Simulation summary

Within r2SCAN+rVV10, an inhibitor layer of butanoic acid (bound by nPrCOOH + OH* → C4H7O2* + H2O) on a-HfO2 slab with 6.7 surface OH per nm² (lateral cell area 1.19 nm², 0.8 molecules per square nanometre) (remark: one patch of a glass that a learned potential made) is found to have a mean length of the O-Hf bonds to the surface of 2.18 Å, a mean Bader charge of a molecule's largest adsorbed fragment of -0.75 e and a change in the cell's dipole moment from the uninhibited surface (positive if its positive end points outward) of 0.02 e Å.